Simulation summary

Compound, Symmetry, System, Method, Remark, Substitution energy [eV]
Ta2NbWC3, #160, "Ti_{Nb}, 1 out of 4", HSE06, -, -0.8
MgZn5Te6, #156, "As_{Te} (site 5 of 6), 1 out of 18", HSE06, doubtful: it includes the strain energy of another functional's geometry, 1.7